{"formula": "In4GaPAs4", "sg": "Imm2", "xc": "HISS", "m_e* [m_e]": 0.06}
{"formula": "monoclinic Y₂BiSbS₆", "sg": "Pm", "xc": "r²SCAN", "m_e* [m_e]": 0.71}